DFT results

Ga3PtZr4 (Pmm2) | r2SCAN (remark: metallic, and in good metals electrons carry most of the heat) | bulk/shear modulus ratio: 2.10 | compressional wave velocity: 5.14 km/s | shear wave velocity: 2.77 km/s | average sound velocity: 3.10 km/s | Θ_D: 343 K | minimum phonon thermal conductivity: 0.83 W/m-K
Ca2GeN2 (P42/mbc) | r2SCAN | bulk/shear modulus ratio: 1.43 | compressional wave velocity: 6.58 km/s | shear wave velocity: 3.95 km/s | average sound velocity: 4.37 km/s | Θ_D: 521 K | minimum phonon thermal conductivity: 1.3 W/m-K
Zn2Ni2Sr3P4 (P-3m1) | r2SCAN (remark: metallic, and in good metals electrons carry most of the heat) | bulk/shear modulus ratio: 1.67 | compressional wave velocity: 5.41 km/s | shear wave velocity: 3.12 km/s | average sound velocity: 3.47 km/s | Θ_D: 380 K | minimum phonon thermal conductivity: 0.88 W/m-K
La4YSb5 (I4/m) | r²SCAN+rVV10 (remark: metallic, and in good metals electrons carry most of the heat) | bulk/shear modulus ratio: 1.72 | compressional wave velocity: 4.11 km/s | shear wave velocity: 2.35 km/s | average sound velocity: 2.62 km/s | Θ_D: 241 K | minimum phonon thermal conductivity: 0.47 W/m-K
Al20Ti2Y (Fd-3m) | r2SCAN (remark: metallic, and in good metals electrons carry most of the heat) | bulk/shear modulus ratio: 1.50 | compressional wave velocity: 7.58 km/s | shear wave velocity: 4.50 km/s | average sound velocity: 4.99 km/s | Θ_D: 580 K | minimum phonon thermal conductivity: 1.4 W/m-K
PtCo2Mo (I-4m2) | r2SCAN (remark: metallic, and in good metals electrons carry most of the heat) | bulk/shear modulus ratio: 2.13 | compressional wave velocity: 5.41 km/s | shear wave velocity: 2.90 km/s | average sound velocity: 3.24 km/s | Θ_D: 410 K | minimum phonon thermal conductivity: 1.1 W/m-K
CrNa4SbO6 (C2) | r²SCAN+U | bulk/shear modulus ratio: 1.49 | compressional wave velocity: 6.62 km/s | shear wave velocity: 3.94 km/s | average sound velocity: 4.36 km/s | Θ_D: 580 K | minimum phonon thermal conductivity: 1.6 W/m-K
ZnHg4Te5 (R3m) | r²SCAN+rVV10 | bulk/shear modulus ratio: 3.06 | compressional wave velocity: 2.92 km/s | shear wave velocity: 1.39 km/s | average sound velocity: 1.57 km/s | Θ_D: 145 K | minimum phonon thermal conductivity: 0.31 W/m-K
Cd2TeS (P-4m2) | r²SCAN+rVV10 | bulk/shear modulus ratio: 3.62 | compressional wave velocity: 3.60 km/s | shear wave velocity: 1.62 km/s | average sound velocity: 1.82 km/s | Θ_D: 176 K | minimum phonon thermal conductivity: 0.40 W/m-K
LaAg3Ti4O12 (Im-3) | r2SCAN (remark: metallic, and in good metals electrons carry most of the heat) | bulk/shear modulus ratio: 2.32 | compressional wave velocity: 7.24 km/s | shear wave velocity: 3.79 km/s | average sound velocity: 4.24 km/s | Θ_D: 564 K | minimum phonon thermal conductivity: 1.6 W/m-K
YbFeGe (C2/m) | r2SCAN (remark: metallic, and in good metals electrons carry most of the heat) | bulk/shear modulus ratio: 1.79 | compressional wave velocity: 3.24 km/s | shear wave velocity: 1.84 km/s | average sound velocity: 2.04 km/s | Θ_D: 226 K | minimum phonon thermal conductivity: 0.53 W/m-K
SnLa4Sb2 (I-42d) | r²SCAN+rVV10 (remark: metallic, and in good metals electrons carry most of the heat) | bulk/shear modulus ratio: 2.01 | compressional wave velocity: 3.76 km/s | shear wave velocity: 2.05 km/s | average sound velocity: 2.29 km/s | Θ_D: 213 K | minimum phonon thermal conductivity: 0.43 W/m-K
AgZnF6 (R-3) | r2SCAN | bulk/shear modulus ratio: 1.22 | compressional wave velocity: 3.65 km/s | shear wave velocity: 2.28 km/s | average sound velocity: 2.52 km/s | Θ_D: 320 K | minimum phonon thermal conductivity: 0.84 W/m-K
ZnAgCa2F8 (P-1) | r2SCAN | bulk/shear modulus ratio: 2.19 | compressional wave velocity: 5.06 km/s | shear wave velocity: 2.69 km/s | average sound velocity: 3.01 km/s | Θ_D: 381 K | minimum phonon thermal conductivity: 1.0 W/m-K
TiMn2Se6 (C2/m) | r²SCAN+rVV10 | bulk/shear modulus ratio: 1.92 | compressional wave velocity: 3.25 km/s | shear wave velocity: 1.80 km/s | average sound velocity: 2.01 km/s | Θ_D: 214 K | minimum phonon thermal conductivity: 0.49 W/m-K
PdSr2Ba (Cmcm) | r²SCAN+rVV10 (remark: metallic, and in good metals electrons carry most of the heat) | bulk/shear modulus ratio: 2.03 | compressional wave velocity: 2.60 km/s | shear wave velocity: 1.42 km/s | average sound velocity: 1.58 km/s | Θ_D: 137 K | minimum phonon thermal conductivity: 0.25 W/m-K
YPdPtIn (P-3m1) | r2SCAN (remark: metallic, and in good metals electrons carry most of the heat) | bulk/shear modulus ratio: 3.20 | compressional wave velocity: 4.04 km/s | shear wave velocity: 1.90 km/s | average sound velocity: 2.13 km/s | Θ_D: 233 K | minimum phonon thermal conductivity: 0.59 W/m-K
SnY2La (Cmcm) | r2SCAN (remark: metallic, and in good metals electrons carry most of the heat) | bulk/shear modulus ratio: 1.89 | compressional wave velocity: 3.88 km/s | shear wave velocity: 2.16 km/s | average sound velocity: 2.41 km/s | Θ_D: 224 K | minimum phonon thermal conductivity: 0.45 W/m-K
MoSc2O6 (P42/mnm) | r2SCAN | bulk/shear modulus ratio: 2.20 | compressional wave velocity: 8.42 km/s | shear wave velocity: 4.48 km/s | average sound velocity: 5.00 km/s | Θ_D: 657 K | minimum phonon thermal conductivity: 1.9 W/m-K
AlCaAsO (P63mc) | r2SCAN | bulk/shear modulus ratio: 1.61 | compressional wave velocity: 6.19 km/s | shear wave velocity: 3.61 km/s | average sound velocity: 4.01 km/s | Θ_D: 451 K | minimum phonon thermal conductivity: 1.1 W/m-K
filled skutterudite Fe4YP12 | r2SCAN (remark: metallic, and in good metals electrons carry most of the heat) | bulk/shear modulus ratio: 1.31 | compressional wave velocity: 8.29 km/s | shear wave velocity: 5.10 km/s | average sound velocity: 5.63 km/s | Θ_D: 700 K | minimum phonon thermal conductivity: 1.8 W/m-K
Y3RhPt2In2Sn (Amm2) | r2SCAN (remark: metallic, and in good metals electrons carry most of the heat) | bulk/shear modulus ratio: 2.59 | compressional wave velocity: 4.20 km/s | shear wave velocity: 2.12 km/s | average sound velocity: 2.37 km/s | Θ_D: 255 K | minimum phonon thermal conductivity: 0.61 W/m-K
SnRhPd2 (P4/mmm) | r2SCAN (remark: metallic, and in good metals electrons carry most of the heat) | bulk/shear modulus ratio: 3.28 | compressional wave velocity: 4.75 km/s | shear wave velocity: 2.21 km/s | average sound velocity: 2.49 km/s | Θ_D: 296 K | minimum phonon thermal conductivity: 0.81 W/m-K
HfPTe (Immm) | r2SCAN (remark: metallic, and in good metals electrons carry most of the heat) | bulk/shear modulus ratio: 1.52 | compressional wave velocity: 4.25 km/s | shear wave velocity: 2.52 km/s | average sound velocity: 2.79 km/s | Θ_D: 294 K | minimum phonon thermal conductivity: 0.65 W/m-K